Task: estimate the r²SCAN+rVV10 result for the reaction AlCl3 → AlCl2* + Cl* (dissociative adsorption) on unpassivated TiN(100) surface (1.16 nm² surface cell).
Answer: zero-point correction to the transition-state energy (relative to the separated reactants) 0.02 eV and zero-point correction to the reaction energy (from the separated reactants to the product) 0.02 eV

Q: What does r²SCAN+rVV10 give for the reaction Hf-O + CH3OH → Hf-OCH3 + H-O of one molecule with one Hf-O bond in non-crystalline HfSiO4 (at one representative 2.11 Å Hf–O bond, attacked Hf coordinated by 6 O, leaving O by 1 Si and 2 Hf at 92° and 135° to that bond) (remark: a learned potential made the glass; other bonds change too; the attacked bond doesn't fully break)?
A: The zero-point correction to the transition-state energy (relative to the free gas and the empty glass) is 0.10 eV and the zero-point correction to the reaction energy (from the free gas and the empty glass) is 0.13 eV.

Task: estimate the r²SCAN+rVV10 result for the reaction Si-O + H2 → Si-H + H-O of one molecule with one Si-O bond in a-SiO2 (normal density, bond-switching model) (attack on the Si of an SiO4 unit at one 1.62 Å bond chosen for a low saddle point, leaving O shared by 2 Si with a bridging angle of 122°) (remark: the glass is a bond-switching model; the attacked bond doesn't fully break).
Answer: zero-point correction to the transition-state energy (relative to the free gas and the empty glass) 0.11 eV and zero-point correction to the reaction energy (from the free gas and the empty glass) 0.27 eV

Q: What does r²SCAN+rVV10 give for the reaction Al-O + H2 → Al-H + H-O of one molecule with one Al-O bond in non-crystalline LaAlO3 (at one 1.78 Å bond chosen for a low-energy saddle point, where the Al under attack has 4 O neighbours and the leaving O has 3 Al and 1 La, its other bonds lying at 91°, 92° and 175° to this one) (remark: a learned potential made the glass; the attacked bond doesn't fully break)?
A: The zero-point correction to the transition-state energy (relative to the free gas and the empty glass) is 0.11 eV.

Q: What does r²SCAN+rVV10 give for the reaction Al-O + NH3 → Al-NH2 + H-O of one molecule with one Al-O bond in non-crystalline Al2SiO5 (at one representative 1.8 Å Al–O bond, attacked Al coordinated by 4 O, leaving O by 1 Si and 2 Al at 92° and 138° to that bond) (remark: a learned potential made the glass; other bonds change too; rough, as the saddle's unstable mode wasn't resolved)?
A: The zero-point correction to the transition-state energy (relative to the free gas and the empty glass) is 0.08 eV.

Q: What does r²SCAN+rVV10 give for the reaction Ge-Se + NH3 → Ge-NH2 + H-Se of one molecule with one Ge-Se bond in amorphous GeSe2 (at one 2.4 Å bond picked for a low product, with the attacked Ge bonded to 4 Se, and the leaving Se to 1 Se and 1 Ge at an angle of 108° to the bond) (remark: a learned potential made the glass; the highest of 2 saddles; a higher saddle may lie on the way)?
A: The zero-point correction to the transition-state energy (relative to the free gas and the empty glass) is 0.10 eV.

Task: estimate the r²SCAN+rVV10 result for the etch step (*N)3Si(NH2) + HF(g) + NH3(g) → (*N)3SiF + NH3(g) + NH3(g) (HF replacing NH2, with NH3 as the proton's relay) on amorphous Si3N4 with 4.3 NH2 and 4.3 NH per nm² (at the Si that starts bonded to N at 1.73, N at 1.73, N at 1.79 and N at 1.79 Å, whose 1.73 Å bond breaks, 1.16 nm² cell) (remark: one patch of a glass that a learned potential made; one site of one small amorphous model; the surface is metastable, as it has a lower form).
Answer: zero-point correction to the transition-state energy (relative to the separated reactants) 0.22 eV

Task: estimate the r²SCAN+rVV10 result for the reaction Ga-O + CH3OH → Ga-OCH3 + H-O of one molecule with one Ga-O bond in non-crystalline InGaZnO4 (typical 1.86 Å reacting bond, attacked Ga 5-fold coordinated by O, leaving O bound to 2 Ga, 1 In and 1 Zn at 91°, 100° and 158° to the bond) (remark: a learned potential made the glass; other bonds change too; the attacked bond doesn't fully break; includes a lasting rearrangement of the glass).
Answer: zero-point correction to the transition-state energy (relative to the free gas and the empty glass) 0.01 eV and zero-point correction to the reaction energy (from the free gas and the empty glass) 0.08 eV